Simulation summary

RPBE//r2SCAN+rVV10 predicts that the removal of one surface atom as SiBr4(g) on initially bare Si(111), with adatoms and rest atoms (2×2), after adsorbing 3.9 HBr per nm² (1.53 nm² cell) (remark: not checked against measurements; a rebuilt layer, which a real surface needn't reach; an upper bound) has a ΔE_rem (minimum over sites found, any ligands supplied by the surface) of 3.17 eV.